Calculated properties

crystal, symmetry, method, average DOS within approximately ±0.2 eV of the Fermi level [states/eV per atom]
NiAsS, Pmn21, LDA, 0.573